{"formula": "CuCo", "sg": "P-3m1", "case": "(10-10)-oriented surface, 6.5 Å film", "xc": "DFT (PBEsol)", "surface energy γ [J m-2]": 2.2}
{"formula": "Ni2CoSi6", "sg": "Immm", "case": "(100)-oriented surface, 3.8 Å film", "xc": "r2SCAN meta-GGA", "remark": "doubtful: it includes the strain energy of another functional's geometry", "surface energy γ [J m-2]": 1.6}